[PET-MAD-S 1.6 (machine-learned potential)] Nb3W2 [I4/mmm, tetragonal]: ΔHf = -0.02 eV per atom
[rev-vdW-DF2] TiMo3S2Te6 [P3m1, trigonal]: ΔHf = -0.47 eV per atom
[PET-MAD-S 1.6 (machine-learned potential)] Rb2KNF6 [Fm-3m]: ΔHf = -1.72 eV per atom
[DFT (r2SCAN)] Zr3SnSi [Cmmm]: ΔHf = -0.73 eV per atom
[vdW-DF-cx] InGaAlSb3 [I4mm, tetragonal] (remark: doubtful: it includes the strain energy of another functional's geometry): ΔHf = 0.04 eV per atom
[hybrid DFT (HSE06)] BaCa3Se4 [Imma]: ΔHf = -2.17 eV per atom
[optB86b-vdW] In2GaAl2P5 [I-4m2, tetragonal] (remark: doubtful: it includes the strain energy of another functional's geometry): ΔHf = -0.41 eV per atom
[AM05] CsLi2I3 [P-4m2, tetragonal]: ΔHf = -1.52 eV per atom
[DFT (LDA)] CeRu2P2 [I4/mmm, tetragonal]: ΔHf = -1.04 eV per atom
[DFT (r2SCAN)] Ni3PdSn3 [Cm, monoclinic]: ΔHf = -0.15 eV per atom
[DFT (r2SCAN)] CaIrP [Pmc21, orthorhombic]: ΔHf = -1.07 eV per atom
[DFT (PBEsol)] Nd2FeCoO6 [P4/mmm, tetragonal]: ΔHf = -2.31 eV per atom
[MACE-MPA-0 (machine-learned potential)] Co4PtNi4 [I4/mmm, tetragonal]: ΔHf = -0.04 eV per atom
[WC] BaAgSn6 [P4/mmm, tetragonal]: ΔHf = -0.24 eV per atom
[DFT (r2SCAN)] BaCaLi2Bi4 [Imma, orthorhombic]: ΔHf = -0.64 eV per atom
[PET-OMat-S (machine-learned potential)] PbCoS2 [P4/nmm]: ΔHf = -0.32 eV per atom